Calculated properties

| Crystal | Symmetry | Case | Method | Remark | N(E) within ~0.2 eV of E_F [states/eV per atom] |
|---|---|---|---|---|---|
| Mg2Ag3Cd3 | No. 187 | [1-100] axis strained uniaxially by +1.6% | DFT-LDA | - | 0.309 |
| TiRuO3 | No. 166 | - | DFT (PBEsol) | doubtful | 0.639 |